Calculations on Ge segregant at the Ta-terminated Cu(111)/WC-type TaN(0001) coincidence interface (Γ = 1/0.66 atoms/nm², 4:3 interface supercell, twisted by 30°, TaN lattice strained -0.6% and -0.6%) with DFT (r2SCAN) (remark: not checked against measurements; an idealized interface, with no sites tried inside the TaN; the host has moments that may be an artifact; the conductor would break within itself first) yield a free-surface segregation energy of a solute from a substitutional site in bulk Cu to the TaN fracture surface (negative if bound) of -1.13 eV. With DFT (r2SCAN), we obtain for Sc at a Σ = 5 (001) twist boundary in fcc Cu (0.64 nm² per solute atom) (remark: not checked against measurements; may depend strongly on the coverage) an E_seg^FS (substitutional site in bulk Cu → most stable site on either fracture surface, negative = bound) of -0.67 eV. Calculations on S at the coincidence interface of Cu(111) with Mo(110) (one solute atom per 1.11 nm², matched at 10:8 surface cells, rotated by 5.3°, Mo strained by 0.3% and -1.7%) with DFT (r2SCAN) (remark: not checked against measurements; an idealized interface, with no sites tried inside the Mo; the conductor would break within itself first) yield a fracture-surface segregation energy of a solute in Cu, from a bulk substitutional site to the Cu fracture surface, negative if bound of -2.22 eV.